DFT results

Li4Sr3Si2N6 [C2/m], (11-1) surface by r²SCAN+rVV10 → surface formation energy 1.10 J/m²
quadruple perovskite calcium copper ruthenate(110) by PBEsol → surface formation energy 1.46 J/m²
Ru7B3(10-11) [P63mc, No. 186] by r2SCAN → surface formation energy 2.88 J/m²
RbLiS(001) [P4/nmm, No. 129] by r2SCAN → surface formation energy 0.15 J/m²
Y3Cu3Sb4 [I-43d], (411) surface by r²SCAN+rVV10 (remark: may be polar) → surface formation energy 1.33 J/m²
Sc4HfN5(001) [I4/mmm, No. 139] by r2SCAN → surface formation energy 1.48 J/m²
berlinite (aluminium orthophosphate) [P3121, No. 152], (01-11) surface plane by r²SCAN+rVV10 → surface formation energy 1.31 J/m²
iridium (Ir), (211) surface plane by r²SCAN+rVV10 → surface formation energy 3.49 J/m²
Fe2CoGe(001) [Pmmn, No. 59] by r2SCAN → surface formation energy 1.33 J/m²
MnSc2O4(100) [Fd-3m, No. 227] by r²SCAN+U (remark: may be polar) → surface formation energy 1.68 J/m²
zinc blende Ge0.5Si0.5(210) by r²SCAN+rVV10 → surface formation energy 1.54 J/m²
Cu2ZnGeTe3S(221) [Cm, No. 8] by r2SCAN → surface formation energy 0.39 J/m²
Ag4TeSe2(011) [P1, No. 1] by r²SCAN+rVV10 → surface formation energy 0.54 J/m²
Sc2InN(10-11) [P63/mmc, No. 194] by PBEsol → surface formation energy 1.42 J/m²
Cu2InGaTe4 [I-4], (102) surface by r2SCAN → surface formation energy 0.39 J/m²
TaMn2B4(001) [Immm, No. 71] by r2SCAN → surface formation energy 2.19 J/m²
Er5Sc2Pd2Te2(011) [Imm2, No. 44] by r2SCAN → surface formation energy 0.82 J/m²
Sc2TiIr5B2(211) [P4/mbm, No. 127] by r2SCAN → surface formation energy 2.37 J/m²
NiRh2Te2(010) [Ibam, No. 72], nonmagnetic calculation by r2SCAN → surface formation energy 0.52 J/m²
Sm2BiO2(101) [I4/mmm, No. 139] by r²SCAN+rVV10 → surface formation energy 1.02 J/m²
CaPd4Sn2 [P42/mnm], (100) surface by r2SCAN → surface formation energy 1.01 J/m²
Ti5AgSn3(0001) [P63/mcm, No. 193] by r²SCAN+rVV10 → surface formation energy 1.65 J/m²
BaPd2S4(100) [P21/m, No. 11] by r2SCAN → surface formation energy 0.70 J/m²
Na2Zn(PO4)(OH) [P21/c, No. 14], (100) surface plane by r2SCAN → surface formation energy 0.44 J/m²